DFT results

With GGA-PBE, we obtain for YAlO$_{3}$ (space group R3, #146) (remark: doubtful: the result may have an error that comes from the set-up or the analysis) a mean first-shell distance at the Y site of 2.242 Å.